Calculated properties

low-density a-InGaZnO4 model with ρ = 5.53 g·cm⁻³, Ga atom (neighbours O at 1.77, 1.86, 1.86 and 1.88 Å; nearest metal Ga at 3.02 Å), quenched structure 7, no defects by HSE06 ΔSCF on r2SCAN geometries (remark: not checked against measurements; a learned potential made the glass) => Ga 2p core-level binding energy shift relative to the Ga average in the defect-free film -0.18 eV
monoclinic HfO2 (No. 14), pair made of a nitrogen-for-oxygen substitution and a hydrogen interstitial (N_O–H_i), charge +2, at a 3-fold site of O, C1 symmetry, local vibrational mode: the highest of 3, mainly a stretch of N-H by DFT (r2SCAN) => fractional contribution of the defect's hydrogen atom to the kinetic energy of the mode 0.93, fractional contribution of the defect's nitrogen atom to the kinetic energy of the mode 0.07
gaseous ReO(NH2), name: amidooxorhenium by binary-encounter-Bethe (BEB) theory on Hartree-Fock orbitals with an ωB97M-V threshold (remark: not checked against measurements; Hartree-Fock's electronic state may differ from DFT's) => total electron-impact ionization cross section at 70 eV 8.87 Å², total electron-impact ionization cross section at 100 eV 8.77 Å², total electron-impact ionization cross section at 200 eV 7.19 Å², total electron-impact ionization cross section at 500 eV 4.36 Å², total electron-impact ionization cross section at 1000 eV 2.68 Å²
Ta in place of one Rh atom in the top plane of the Rh(110) surface by rev-vdW-DF2 (remark: this method missed its lab check on pure metals) => energy to replace one rhodium atom with tantalum using the elemental solids as reservoirs -1.72 eV, seg. energy (ref. like site at depth 5.2 Å, negative favors this site) 0.39 eV
H-passivated Ge(100)-(2×1), each dimer atom bonded to one H, reaction Ge-H* + MoO2Cl2 → Ge-MoO2Cl* + HCl (ligand exchange on a hydrogen-ended surface), 1.28 nm² simulation cell by transition-state theory on HSE06-D3(BJ)//r2SCAN+rVV10 with a ωB97M-V cluster correction (remark: not checked against measurements) => base-10 logarithm of the per-site rate (s⁻¹, per free site) of barrier crossing from the gas at 1 Torr and 100 °C -7.9, base-10 logarithm of the per-site rate (s⁻¹, per free site) of barrier crossing from the gas at 1 Torr and 200 °C -6.0, base-10 logarithm of the per-site rate (s⁻¹, per free site) of barrier crossing from the gas at 1 Torr and 300 °C -4.7, base-10 logarithm of the per-site rate (s⁻¹, per free site) of barrier crossing from the gas at 1 Torr and 400 °C -3.8, log10 of the rate coefficient in s⁻¹ for crossing the barrier out of the adsorbed state at 100 °C -3.9, log10 of the rate coefficient in s⁻¹ for crossing the barrier out of the adsorbed state at 200 °C -0.4
SiHF(ads) → SiF(ads) + H(ads) on the Mo(110) surface by harmonic transition-state theory on RPBE//rev-vdW-DF2 => 200 °C forward rate constant, log10(k/s⁻¹) 11.7, 300 °C forward rate constant, log10(k/s⁻¹) 11.9, 400 °C forward rate constant, log10(k/s⁻¹) 12.1, log10 k_b (s⁻¹ per site, unit coverages) at 300 °C 8.5
H-terminated 4H-SiC(0001) (one H per surface Si atom), HfCl4 adsorbed, 0.98 nm² periodic slab model by optB88-vdW//r2SCAN+rVV10 (remark: not checked against measurements; on the hexagonally stacked one of this polytype's two terraces) => ΔE_ads for the molecularly adsorbed state (negative = stable) -0.44 eV
gaseous MgH2 by PBE0-D3(BJ) => d_Mg-H (central atom-ligand bond) 1.705 angstrom, q(Mg) of the central atom, IAO 1.23 e, Bader charge of the central Mg atom 1.53 e
Ta on Mo's site beside a vacancy of Se in free-standing monolayer 2H-MoSe2 by dielectric-dependent range-separated hybrid r2SCAN (remark: a charge is only barely stable) => q at E_F = E_VBM + E_g/2 -1 e, largest stable q (signed) 1 e, minimum stable charge state -1 e
methyl-terminated OSG (SiCOH) with Me/Si ≈ 0.67 (Si27C18O45H54 cell), one N2 molecule, at the minimum-energy site of one simulation cell, centre 2.82 Å from the closest atom of the guest-free glass, closest contact N···H = 2.68 Å by PBE0-D3(BJ) on r2SCAN+rVV10 geometries (remark: not checked against measurements; the glass is a bond-switching model) => incorporation energy relative to the isolated gas species (negative if bound) -0.24 eV
tetragonal P42/nmc Hf0.5Zr0.5O2 with Fe substituting 6.25% of the cation sites and charge-compensating vacancies on 1.56% of the O sites, zero stress, one Hf15Zr15Fe2O63 special quasirandom structure (SQS) by DFT (PBEsol) (remark: not checked against measurements; the cell is held, and may deform if free) => ⟨ε_∞⟩ 5.49
HF + SiF(NH2)3 reaction yielding NH3 + SiF2(NH2)2 in water, 1 M undissociated species in pure water, implicit solvent only by LC-ωPBE-D3(BJ)/SMD//B3LYP-D4 (remark: checked against only a few measurements; the continuum hydrates HF too weakly) => Δ_rG(25 °C) -81.0 kJ mol⁻¹
(2×2)-O_hcp/Ru(0001) at θ_O = 0.25, C atom (bonded to 2 H and 2 C) of intact adsorbed EtCOOH, coverage = 0.99/nm2 by RPBE ΔSCF on r2SCAN+rVV10 geometries (remark: its lab check passed, but had no case like this; the hole is probably overscreened in this small cell) => C 1s core-electron binding energy (CEBE) from E_F on a scale anchored to one measured line 285.68 eV
zinc blende Ge0.5Si0.5, gold-for-germanium substitution (Au_Ge), ordered approximant, net defect charge -1 e, 1×10²⁶ defects/m³, e-ph scattering omitted by HSE06 (partly with r2SCAN force constants) + T-matrix and Boltzmann transport (remark: the same calculation in r2SCAN missed its lab check on dopants that give free carriers; rough, as its electronic state depends on the k-points; the real, disordered material conducts heat much less well; the force constants are rough) => defect contribution to the mean phonon scattering rate at 0.5 THz 0.21 ns⁻¹, defect contribution to the mean phonon scattering rate at 1 THz 6.2 ns⁻¹, defect contribution to the mean phonon scattering rate at 1.5 THz 180 ns⁻¹, defect contribution to the mean phonon scattering rate at 2 THz 260 ns⁻¹, defect contribution to the mean phonon scattering rate at 3 THz 100 ns⁻¹, defect contribution to the mean phonon scattering rate at 4 THz 81 ns⁻¹
Pd2Al3 (P-3m1), interstitial Al by PBEsol + dilute-defect thermodynamics (remark: not checked against measurements) => effective defect formation energy in the stoichiometric compound at low temperature 0.59 eV
clean Si-Co-Si trilayer-terminated CoSi2(111), Cl atom (in Cl3Hf; bonded to Hf, and to Si of the surface; one of 2 alike) of reacted HfCl4 (split into Cl3Hf (on Co and Si) and Cl (on Co and Si)), coverage = 0.91/nm2 by PBEsol ΔSCF on r2SCAN+rVV10 geometries (remark: not checked against measurements; other products may be lower) => Cl 2p3/2 binding energy shift relative to Cl bonded to Hf in gas-phase HfCl4 (work function of the adsorbate-free surface added) -2.09 eV
Si–N bond-breaking reaction between NH2O⁻ and a cluster mimicking silicon nitride (Si(OH)3-NHSiH3) under aqueous conditions, plus 3 explicit H2O, etchant conc. 1 M, proceeding associatively by ωB97M-V/C-PCM//B3LYP-D4 (remark: this method missed its lab check; in ωB97M-V/SMD it lies below a neighboring minimum, so is no barrier from that side) => Gibbs free energy of TS3 (Si-N bond cleavage and H transfer) relative to the separated reactants at 25 °C 27.9 kJ mol⁻¹
AlMe2Cl adsorbed on Pt(111), with a quarter layer of O in fcc hollows (2×2), intact molecule, surface coverage 0.94 nm^-2 by r2SCAN+rVV10 (remark: at best metastable, as a reacted form is lower in r2SCAN+rVV10) => adsorbate charge state from Bader charge analysis (net charge, electron gain negative) 0.30 e, adsorbate-induced work function change -0.10 eV
OH-terminated α-cristobalite SiO2(101) bearing 4.9 single Si–OH groups per square nanometer, V atom (in Cl2OV; bonded to O and 2 Cl, and to O of the surface) of the adsorbed product of the step O-H* + VOCl3 → O-VOCl2* + HCl, coverage = 0.61/nm2 by HSE06 ΔSCF on r2SCAN+rVV10 geometries (remark: not checked against measurements; the product may have lower forms; less sure, as electrons probably drifted into a level that the hole pulls down; less sure for a transition metal in a compound) => V 2p3/2 core-level binding energy shift ΔE_B referenced to V coordinated by O and 3 Cl in the free VOCl3 molecule -0.50 eV
a-In–Ga–Zn–O with cation ratio In:Ga:Zn = 10:1:1, Ga atom (with a share of the trapped electrons; neighbours O at 1.82, 1.89 and 1.89 Å; nearest metal In at 3.05 Å; 1.81 Å from the defect) at an O vacancy (charge 0; the missing O was bonded to 2 In and 1 Ga; nearest metals Ga at 1.8 Å, In at 2.1 Å, In at 2.6 Å, In at 3.1 Å and In at 3.2 Å) by DFT (r2SCAN) (remark: a learned potential made the glass; it may ionize in a larger cell) => n_s(defect) − n_s(no defect) within the same atom's sphere 0.08
gaseous SiH3(iPr), name: isopropylsilane by ωB97X-D3(BJ) => net Hirshfeld charge on the Si atom 0.29 e, Hirshfeld charge q per single-atom H ligand on the central Si -0.08 e, Hirshfeld charge q(iPr) -0.05 e
a-In–Ga–Zn–O with cation ratio In:Ga:Zn = 1:1:4, Zn atom (bonded to 4 O; 2.49 Å from the defect) at interstitial H (charge -1; as a hydroxyl; nearest metals Zn at 2.5 Å, Zn at 2.6 Å, In at 2.7 Å, In at 2.8 Å and Zn at 2.9 Å) by HSE06 on r2SCAN geometries (remark: such values missed their lab check; a learned potential made the glass; it may ionize in a larger cell; metals trap two of the electrons, and in HSE06 such forms are almost never as stable as charge +1) => nuclear quadrupole coupling constant C_Q of ⁶⁷Zn 15.5 MHz
Mg-doped polar orthorhombic HfO2 (Pca2₁) with Mg on 6.25% of cation sites and charge-compensating vacancies on 3.12% of O sites, stress-free, single Hf30Mg2O62 special quasirandom structure, collective polarization reversal through the Pbcm intermediate with oxygen crossing the cation planes by DFT (PBEsol) (remark: not checked against measurements) => polarization reversal barrier 165.3 meV per formula unit, energy of the polarization-reversed state with respect to the starting state, for a fixed dopant arrangement 17.5 meV per formula unit, c-axis spontaneous polarization, half the polarization change on switching 68.9 μC/cm2
a-In–Ga–Zn–O with cation ratio In:Ga:Zn = 2:1:3, O atom (bonded to 2 In and 2 Zn; 2.43 Å from the defect) at interstitial H (charge +1; as a hydroxyl; nearest metals Zn at 2.5 Å, In at 2.7 Å, In at 2.7 Å, In at 2.7 Å and Zn at 2.9 Å) by LAK on r2SCAN geometries (remark: such values missed their lab check; a learned potential made the glass; includes a lasting rearrangement of the glass) => nuclear quadrupole coupling constant C_Q of ¹⁷O 2.57 MHz
gas-phase reaction Ga(NEt2)3 → GaH(NEt2)2 + EtN=CHMe by PBE0-D3(BJ) (remark: not checked against measurements) => enthalpy of activation at 298 K (one step) 160.0 kJ mol⁻¹, one-step activation entropy at 298 K and 1 bar -10 J/(mol K)
gas-phase reaction Te(SMe)2 → Te(SMe) + SMe by CCSD(T)//PBE0-D3(BJ) (remark: not checked against measurements) => DH_298 (bond dissociation enthalpy) 206.6 kJ mol⁻¹
molybdenum phosphide MoP (No. 187), cobalt diffusing by the vacancy mechanism, P-substitutional, in a pair with V_P, rich limits at Δμ_i = 0 or zero vacancy formation energy, whichever is reached first, without other compounds by RPBE on r2SCAN geometries (remark: the same calculation in r2SCAN missed its lab check; an upper bound; diffusion in real samples may be far faster) => activation energy of diffusion with equilibrium vacancies, Mo-rich 3.25 eV, activation energy of diffusion with equilibrium vacancies, P-rich 4.50 eV
first intermediate in the aqueous cleavage of the Ge-H bond of GeH(GeH3)F-H (a cluster model of germanium) by OH⁻, 3 further explicit waters, etchant at 1 mol/L, associative path; at this point: adduct by ωB97M-V/SMD//B3LYP-D4 => Ge-H Wiberg bond order (bond to the leaving group) 0.93, IAO-derived charge of the germanium center 0.71 e, IAO charge q(H) of the leaving atom -0.11 e, new-bond Ge–O Wiberg index 0.52
zinc blende BP (No. 216), carbon interstitial (C_i), net charge +1, 1 unpaired e⁻, 1E20 defects/cc, free-carrier scattering omitted by r2SCAN + T-matrix and Boltzmann transport (remark: this method missed its lab check on dopants that give free carriers; leaves out scattering by the defect's spin or reorientation) => κ_lat at 300 K with boundary scattering (L = 20 nm) 27.0 W/(m·K), κ_lat at 300 K with boundary scattering (L = 100 nm) 59.9 W/(m·K), κ_lat at 300 K with boundary scattering (L = 1000 nm) 106 W/(m·K)
SiF2I2(ads) on Mo3Si(110) with Si termination by rev-vdW-DF2 (remark: this method missed its lab check on binding energies; some starts fell apart, so it may be short-lived) => free energy of adsorption with harmonic vibrational contributions at 200 °C and 10 Pa -0.39 eV, free energy of adsorption with harmonic vibrational contributions at 300 °C and 10 Pa -0.13 eV, free energy of adsorption with harmonic vibrational contributions at 400 °C and 10 Pa 0.13 eV
a-In–Ga–Zn–O with cation ratio In:Ga:Zn = 2:2:1, In atom (bonded to 6 O; 3.35 Å from the defect) at interstitial H (charge -1; as H on metal; nearest metals In at 1.9 Å, In at 2.0 Å, Ga at 2.8 Å, Ga at 3.0 Å and In at 3.3 Å) by LAK on r2SCAN geometries (remark: such values missed their lab check, which had only other elements; a learned potential made the glass; usually not the lowest form at this charge) => indium-115 quadrupolar coupling C_Q 115 MHz
gas-phase reaction Pb(NEt2)4 → PbH(NEt2)3 + EtN=CHMe by ωB97M-V//PBE0-D3(BJ) (remark: not checked against measurements) => reaction enthalpy at 298 K 53.2 kJ mol⁻¹, G(products) − G(reactants) at 298 K and 1 bar -9 kJ mol⁻¹, G(products) − G(reactants) at 500 K and 1 bar -53 kJ mol⁻¹, G(products) − G(reactants) at 700 K and 1 bar -97 kJ mol⁻¹